Computed values

crystal  system  method  remark  mean ICOHP of the intact back bonds to Cu before the modification (surface Cu bonded to 2 N of the added atoms) [eV]  mean ICOHP of the intact back bonds to Cu after the modification (surface Cu bonded to 2 N of the added atoms) [eV]
N/Cu(111) with 13.7 N atoms nm⁻² adsorbed on the originally clean surface  periodic surface cell, 0.66 nm² in area  r2SCAN+rVV10  a rebuilt layer, which a real surface needn't reach; from a provisional projection  -0.84  -0.50